Formula	Space group	System	Functional	Remark	Result	measured
Ta2WAu	Ama2	-	r²SCAN+SOC	-	calculated band gap 0.0 eV	-
RbKNaSb	F-43m	-	ωB97X	-	calculated widest gap near the Fermi level 5.510 eV; calculated gap between filled and empty levels 5.510 eV	-
In2Mg6N	#123	-	r2SCAN	-	lattice constant a 4.384 Å; lattice constant c 8.944 Å	-
BaYPd2Ga2	P-3m1	-	PBEsol	-	calculated band gap 0.0 eV	-
CuBS2	#122	substitutional Ge on the Cu site, substituted fraction x = 1/8	SOGGA11	doubtful	net spin moment of the cell 0.000 μB; largest spin moment on one atom 0.000 μB	-
AlGa2In4P7	#160	neutral In monovacancy (site 4 of 4), pure-element reservoirs, 42-atom supercell	AM05	doubtful: it includes the strain energy of another functional's geometry	formation energy 3.9 eV	-
BiIn3S2SeTe3	#44	-	MACE-MPA-0 (machine-learned potential)	-	formation energy -0.2 eV/atom	-
CrAg2Br6	#148	sheet, 2 layers thick	PBEsol+DMFT	-	largest lasting moment of a d shell in the paramagnet 3.220 μB; largest instantaneous moment of a d shell 3.415 μB	-
Ba4Si3Ge9	#8	-	PET-MAD-S 1.6 (machine-learned potential)	-	volume 25 Å³/atom	-
SiO2	#148	-	HSE06	-	calculated widest gap near the Fermi level 7.367 eV; calculated gap between filled and empty levels 7.367 eV	SiO2 (quartz, P3121): band gap = 9.0 eV (approximate)
Cu3Au-type Pt3Ti	-	substitutional Y on the Ti site, substituted fraction x = 1/8	optB88-vdW	-	density of states within about 0.4 eV of the Fermi level 0.564 states/eV per atom	-
Ni5TiAs	#123	neutral As on the Ni site (10-fold site), 28-atom simulation cell	r2SCAN	-	density of states within about 0.4 eV of the Fermi level 0.590 states/eV per atom	-
AlNi3Te4	#121	-	r2SCAN	-	formation energy -0.2 eV/atom	-
Pd2Cr2C	-	(10-11) film, around 7 Å in thickness, indices relative to the ordered structure's axes, outermost Cr exchanged for Mn	PBEsol	doubtful	density of states within about 0.2 eV of the Fermi level 0.865 states/eV per atom; spin polarisation near the Fermi level 0.17 %; largest spin moment on one atom 2.639 μB	-
Ag8SbAsP	#5	-	r²SCAN+SOC	doubtful: it includes the strain energy of another functional's geometry	energy of mixing from Ag8SbP2 and Ag8SbAs2 in the C2/m structure 2.429 meV/atom	-
RhIrFeSc	#216	-	PBEsol+DMFT	-	largest lasting moment of a d shell in the paramagnet 2.967 μB; largest instantaneous moment of a d shell 3.095 μB	-
MgHg3Zn2S6	Cm	neutral S vacancy (next to 3 Hg and 1 Mg), 36-atom cell, from the pure elements	WC	doubtful: it includes the strain energy of another functional's geometry	formation energy 2.5 eV	-
W4Nb5	#139	substitutional Hf on the Nb site (8-fold site), substituted fraction x = 1/15	AM05	-	density of states within about 0.4 eV of the Fermi level 0.852 states/eV per atom	-
TiNb3	Fm-3m	-	HSE06	-	density of states within about 0.4 eV of the Fermi level 1.373 states/eV per atom	-
CoYSi	#129	(100) surface, 5.9 Å thick layer	r2SCAN	-	mean distance to the nearest neighbour 2.417 Å; distance between the film's outermost nuclei 4.353 Å; shortest distance between two atoms 2.236 Å	-
Ti4CoAg	P4/mmm	-	PBEsol	without LO-TO splitting	highest zone-center phonon 328 cm-1	-
SnAu2Ba2	#71	(010) surface, 9.6 Å thick layer	PET-OMat-S (machine-learned potential)	-	surface energy 0.4 J/m2	-
Zr2TiC	P-6m2	B substituting for C, 1 in 8	r²SCAN+SOC	doubtful: it includes the strain energy of another functional's geometry	substitution energy 1.2 eV	-
Mo2Ba4S5O3	#12	-	r2SCAN	-	density 5.336 g/cm³; mean distance to the nearest neighbour 2.494 Å; lattice constant a 6.105 Å; lattice constant b 15.96 Å; lattice constant c 6.106 Å; β of the conventional cell 96.46 °	-
SnGeC4Si2	#82	-	SevenNet-0 (machine-learned potential)	-	bulk modulus 193 GPa	-
Ta5Zr3C8	#8	neutral C monovacancy (site 6 of 8), pure-element reservoirs, 48-atom supercell	HSE06	doubtful: it includes the strain energy of another functional's geometry	formation energy 0.7 eV	-
Al4Cu2Ag	#42	-	r2SCAN	-	density of states within about 0.4 eV of the Fermi level 0.338 states/eV per atom	-
GaRaAs	#156	(11-20) surface, 6.5 Å thick layer	PET-MAD-S 1.6 (machine-learned potential)	-	surface energy 0.4 J/m2	-
Mn2NbTa3	#123	(101) surface, 11.7 Å thick layer	LDA	doubtful: it includes the strain energy of another functional's geometry	surface energy 3.5 J/m2	-
ThCs2H2S4	#2	-	HISS	-	calculated widest gap near the Fermi level 3.939 eV; calculated gap between filled and empty levels 3.939 eV	-
Hf6C	#162	-	PBEsol	doubtful: the average over energy may be far from the value at the Fermi level itself, and can even change the other way	density of states within about 0.4 eV of the Fermi level 0.817 states/eV per atom	-
Nb2Co3Zn2	R-3m	(0001) surface, 12.6 Å film	PBEsol+DMFT	-	largest lasting moment of a d shell in the paramagnet 0.479 μB; largest instantaneous moment of a d shell 1.754 μB; mass enhancement of the quasiparticles 1.541	-